Calculated properties

Compound; Space group; System; Functional; Remark; Result
octalithium stannate; R-3, No. 148; T = 300 K; r2SCAN; -; "lattice thermal conductivity 5.4 W m⁻¹ K⁻¹; lattice contribution to thermal conductivity in the isotopically pure limit 5.5 W m⁻¹ K⁻¹; polycrystalline lattice thermal conductivity (100 nm grain size) 4.2 W m⁻¹ K⁻¹; phononic thermal diffusivity 1.6 mm²/s; C_V 3.43 MJ/(m³ K); anharmonic linewidth/frequency (heat-capacity-weighted, %) 4.2"
KCN; Pmmn; holes; HSE06 + SOC; -; "S at carrier concentration 1e+18 cm⁻³ and T = 300 K 661 μV/K; S at carrier concentration 1e+19 cm⁻³ and T = 300 K 463 μV/K; S at carrier concentration 1e+20 cm⁻³ and T = 300 K 269 μV/K; S at carrier concentration 1e+21 cm⁻³ and T = 300 K 108 μV/K"
AgZn2AlTe4; I-42m, No. 121; -; r2SCAN and r2SCAN+rVV10; -; "largest component of the Pockels tensor 4.44 pm/V; (n³r)_max 97.0 pm/V; maximum n³r/ε with ε along the applied field 9.60 pm/V"
Ba2SnSb2; Cmc21; -; r2SCAN+rVV10; without LO-TO splitting; highest phonon wavenumber at q = 0 (without LO–TO splitting) 161 cm⁻¹